[r2SCAN-D4/SMD//B3LYP-D4] the aqueous cleavage of the Si-Si bond of SiH2F-SiH3 (a cluster model of silicon) by NH2O⁻, 3 further explicit waters, etchant at 1 mol/L, associative path (remark: this method missed its lab check): TS4 Gibbs energy ΔG referenced to the separate reactants at 25 °C (transfer of hydrogen) = -15.1 kJ/mol, ΔG of the product complex vs. separated reactants (25 °C) = -134.8 kJ/mol
[LAK on r2SCAN geometries] amorphous In-Zn-O with In:Zn = 2:1, In atom (neighbours O at 2.04, 2.05, 2.15, 2.31 and 2.34 Å; nearest metal In at 3.32 Å; 2.58 Å from the defect) at interstitial H (charge +1; as a hydroxyl; nearest metals In at 2.6 Å, In at 2.7 Å, In at 2.8 Å, In at 2.9 Å and In at 3.0 Å) (remark: such values missed their lab check, which had only other elements; a learned potential made the glass; the sign means little, as η is near 1): ¹¹⁵In C_Q = -396 MHz, quadrupolar asymmetry = 0.98
[DFT-PBEsol] Sn at the metal/ceramic-type coincidence boundary joining Ir(111) to the Si-terminated (111) face of 3C-SiC, interfacial solute density of one atom per 0.77 nm², 4:3 surface cells in coincidence at 30°, SiC side strained by 1.9% and 1.9% (remark: not checked against measurements; an idealized interface, with no sites tried inside the SiC): solute binding energy at the most stable site relative to a substitutional site in bulk Ir, negative if bound = -0.72 eV
[one-shot HSE06 on r2SCAN+rVV10 orbitals and geometries] isolated slab with 8 metal-atom layers built from bulk P21/c HfO2 in the (110) orientation, 3 HCl(ads) per side per cell, cell area 38 Å² (remark: not checked against measurements; sensitive to the arrangement of H; the k-mesh can miss a band edge): energy from the valence band maximum to the vacuum level (average of both surfaces) = 8.80 eV, electron affinity averaged over both surfaces = 3.59 eV
[r2SCAN+rVV10] hydroxylated anatase TiO2(001) (4.7 terminal OH nm⁻²), reaction O-H* + O-Ti(OMe)3* → (O)2Ti(OMe)2* + MeOH (later ligand exchange; following O-H* + Ti(OMe)4 → O-Ti(OMe)3* + MeOH; the grafted Ti is bonded to one O and one OH of the surface), 1.28 nm² slab cell: Bader charge of the reacting H atom at the transition state = 0.64 e, Bader charge of the reacting Ti atom at the transition state = 2.31 e
[rev-vdW-DF2 + harmonic transition-state theory] F in-diffusion at Al-terminated NiAl(100), θ_F = 10.6 nm⁻² (7 atoms/cell), least-bound adatom, IS: lowest on-surface minimum, FS: lowest subsurface minimum at depth ≤ 2.15 Å, rest of the adlayer still adsorbed (remark: not checked against measurements; metastable, as a structure with a displaced host atom lies lower; a lower minimum on the outer side makes the barrier from there higher; rough, as the saddle is mainly a motion of other atoms; the saddle leads to a state with a displaced host atom): log₁₀[k(200 °C)/s⁻¹] = -8.3, log₁₀[k(300 °C)/s⁻¹] = -4.8, log₁₀[k(400 °C)/s⁻¹] = -2.3
[HSEsol] alpha-Al2O3 (R-3c), Mg on Al's site next to Y on Al's site, in its lowest form at each charge (remark: not checked against measurements): trace of the relaxation volume tensor for q = -1, EF at the VBM = 17.5 Å3, relaxation volume in charge state -1 with the Fermi level at the conduction band minimum = 9.5 Å3, ∂E^f/∂ε_biax, (001) plane, tensile ε > 0, q = -1, EF = VBM = -619 meV/%, strain derivative of the defect formation energy for uniaxial stress along [100] (tensile strain positive), charge state -1, EF at the VBM, minimum over defect orientations = -233 meV/%, maximum strain derivative of the defect formation energy over orientations, uniaxial tension along [100], charge state -1, Fermi level at the VBM = -204 meV/%
[BEEF-vdW on rev-vdW-DF2 geometries] bare Ni(111), ordered monolayer of the phosphonic acid C11H25O4P (R-PO(OH)2 → RPO3H* + ½ H2, R = 11-hydroxyundecyl), 4.81 molecules per nm², 1 per cell (remark: not checked against measurements; uncertain by about 0.2 μB): adsorbate-induced shift in the spin moment of the FM slab = 0.2 μB per molecule
[HSE06 on r2SCAN geometries] amorphous mixed oxide of indium, gallium and zinc in the atomic proportions 2:1:3, O atom (bonded to 1 In and 3 Zn; 3.13 Å from the defect) at an O vacancy (charge 0; the missing O was bonded to 3 In and 1 Zn; nearest metals Zn at 1.9 Å, In at 1.9 Å, In at 2.1 Å, In at 2.3 Å and Ga at 3.3 Å) (remark: such values missed their lab check; a learned potential made the glass): ¹⁷O C_Q = -2.07 MHz
[rev-vdW-DF2] N(CH3)2 ligand loss, Mo((CH3)3CN)2(N(CH3)2)2* → Mo((CH3)3CN)2(N(CH3)2)* + N(CH3)2*, on the (321) surface of molybdenum carrying 9.0 preadsorbed NH per nm², simulation cell of 1.67 nm² in the surface plane (remark: the layer rearranges into a higher form than its reference, and a lower one may exist; the search may have missed a lower arrangement of the layer): dTS(Mo-N), breaking bond = 2.59 Å, magnitude of the TS imaginary frequency with the slab atoms held fixed = 163 cm^-1, transition-state net Bader charge of the adsorbate = -0.56 e, zero-point energy correction to the forward activation energy = -0.03 eV
[RPBE//rev-vdW-DF2] reaction SiI* → I* + Si* on Si/Ti-terminated Ti5Si3(0001) (remark: the program warned about an electronic state; the saddle is mainly another motion than the bond's breaking): activation energy from the adsorbed reactant = 0.62 eV
[r2SCAN + T-matrix and Boltzmann transport] GaP, interstitial Al atom (Al(i)), N_defect = 1e20 cm^-3, charge state +1, free-carrier scattering omitted (remark: this method missed its lab check on dopants that give free carriers; the defect's scattering is probably a little low): average inverse relaxation time for phonon-defect scattering at 0.5 THz = 0.023 ns⁻¹, average inverse relaxation time for phonon-defect scattering at 1 THz = 0.54 ns⁻¹, average inverse relaxation time for phonon-defect scattering at 1.5 THz = 7.6 ns⁻¹, average inverse relaxation time for phonon-defect scattering at 2 THz = 180 ns⁻¹, average inverse relaxation time for phonon-defect scattering at 3 THz = 92 ns⁻¹